{"formula": "OH-terminated amorphous SiO₂ (4.1 OH nm⁻²)", "case": "O atom (bonded to C and Hf, and to Si of the surface) of intact adsorbed Hf(OMe)4, at a coverage of 0.69/nm²", "xc": "r2SCAN+rVV10", "remark": "one small patch, and a learned potential made the glass; the surface is metastable, as it has a lower form", "oxygen–carbon bond length [angstrom]": 1.43, "oxygen–hafnium bond length [angstrom]": 2.10, "O–Si(surf) bond length [angstrom]": 1.88, "height above the topmost non-hydrogen atom of the adsorbate-free surface [angstrom]": -0.1}